Computed values

Formula & Space group & System & Theory & Remark & Long-time d-shell moment in the paramagnet (maximum over sites) [μB] & Maximum equal-time d-shell moment [μB] \\
\hline
F1 Fe1 O3 Se1 & P2$_{1}$/c, monoclinic & neutral V$_{\mathrm{Se}}$, calculated in a cell of 48 atoms & PBEsol+DMFT & not the ground state & 4.756 & 4.779 \\